Calculations on Mg2Sc4Pd3Zn3 intermetallic in Imm2, No. 44 with DFT-r2SCAN yield an average distance d_avg from Mg to the 8 nearest atoms of 2.855 Å.